Computed values

Ir₄CuGa₃ [I4/mmm, tetragonal], (100) facet, 10.6 Å slab; GGA-PBEsol; calculated energy band gap: 0.00 eV
B7N4P3 [Cm], sheet, 1 layer; HSE06+D3; calculated lowest direct bandgap: 2.208 eV
Zr₂RhPt₃Si₄ [P4̄m2, tetragonal], neutral V(Si) center (site 1 of 3), pure-element reservoirs, 40-atom supercell; HSE (remark: doubtful: it includes the strain energy of another functional's geometry); ΔEf: 2.18 eV
LaIrRhSnP [P4/nmm, tetragonal]; GGA-PBEsol; heat of formation: -0.94 eV/atom
ZnSe [P4₂/mnm, tetragonal], Sb(Se) center, 1-in-16 replacement; GGA-PBEsol; substitutional energy: 2.55 eV
La6IrRhO14 [C2/m]; GGA-PBEsol (remark: doubtful); heat of formation: -2.67 eV/atom
LiTlHgTe₂ [C2/m, monoclinic]; HSE; calculated lowest direct bandgap: 1.323 eV
Bi7SbS12 [Pm]; TPSS (remark: doubtful: it includes the strain energy of another functional's geometry); energy relative to the composition-weighted average of Sb₂S₃ and Bi₂S₃ in their Pnma forms: 1.634 meV/atom
LiSr4Ta3O12 [Im-3m]; GGA-PBEsol (remark: doubtful); directionally averaged hole effective mass (harmonic mean): 1.556 m₀
Cd6Se5Te [Pmm2], neutral O interstitial, 24-atom cell; DSH; calculated widest DOS gap near the Fermi level EF: 1.763 eV; calculated electronic gap between occupied and empty levels: 1.763 eV
CsNdHgSe₃ [Cmcm, orthorhombic], K(Cs) center, 1-in-6 replacement; HSE03; net μ_spin per cell: 18 Bohr magnetons; maximum local spin moment: 3.032 Bohr magnetons
Ba2Pd6SiP [R-3m], neutral Ba interstitial, 30-atom cell; r²SCAN; max. displacement of host atoms: 1.017 Å
SrMgGe₃ [Cmcm, orthorhombic], (001) facet, 4.0 Å slab; HSEsol (remark: doubtful: it includes the strain energy of another functional's geometry); surface energy per unit area: 0.78 J m⁻²
La₄CuZn [P4/mmm, tetragonal], (110) facet, 10.5 Å slab; WC; WF: 2.18 eV
ZrNbSb [Pnma, orthorhombic], (100) facet, 14.7 Å slab; optB88-vdW (remark: doubtful: it includes the strain energy of another functional's geometry); surface energy per unit area: 2.15 J m⁻²
MnPdTe₄, (010) film, approximately 8 Å in thickness, {11-20}-oriented with respect to the parent hexagonal axes; GGA-PBEsol; WF: 4.72 eV
MgTl2SiTe4 [I-42m]; AM05; heat of formation: -0.38 eV/atom
ZrTiSe4 [C2/m], sheet, 2 layers; r²SCAN+D3(BJ) (remark: doubtful: the gap is so narrow that the bands may be crossed or inverted); calculated energy band gap: 0.14 eV
Cd2ZnS3 [Pmn21], (010) surface, 12.1 Å film; r²SCAN+D4; electron affinity χ: 4.05 eV
La₂O₃ [R3̄, rhombohedral]; HSE; calculated widest DOS gap near the Fermi level EF: 4.903 eV; calculated electronic gap between occupied and empty levels: 4.903 eV; vs expt.: La2O3 (P-3m1): band gap 5.4 eV
CePd₂Si₂ [I4/mmm, tetragonal], (100) facet, 4.1 Å slab; PBEsol+SOC; WF: 4.13 eV
Al₃PAs₂ [Imm2, orthorhombic], (010) facet, 17.9 Å slab; r²SCAN; surface energy per unit area: 0.87 J m⁻²
NiSe₂, Br(Se) center in a sheet, 5.56% Br doping; r²SCAN; calculated widest DOS gap near the Fermi level EF: 0.254 eV; calculated electronic gap between occupied and empty levels: 0.254 eV
HfZrN₂ [Pmmn, orthorhombic], neutral V(Zr) center, simulation box of 32 atoms; HSE; D(E) averaged from about 0.4 eV below to about 0.4 eV above EF: 0.216 states/eV per atom